First-principles data

## reaction Si(CH3)(N(CH3)2)* → N(CH3)2* + SiCH3* on W(110)
optB88-vdW//rev-vdW-DF2 results
remark: the same calculation in rev-vdW-DF2 missed its lab check
activation barrier from the adsorbed reactant: 0.74 eV

## reaction Al(N(CH3)2)3* → Al(N(CH3)2)2* + N(CH3)2* on Al-terminated θ-CuAl2(001) precovered with 2.2 dmap per nm², 1.83 nm² cell, dmap: 1-dimethylamino-2-propoxide
rev-vdW-DF2 results
remark: this method missed its lab check on clean surfaces' barriers; the layer rearranges into a higher form than its reference, and a lower one may exist; the surface itself rearranges
activation barrier from the adsorbed reactant: 1.02 eV